Calculated properties

HfS₂/MoTe₂ bilayer; HSE06 with r2SCAN's spin-orbit shift; computed bandgap of MoTe₂ 1.37 eV; computed bandgap of HfS₂ 2.01 eV